DFT results

Al2GaInSiO8 (No. 8)
functional: DFT-PBE
mean atomic volume: 11 A^3/atom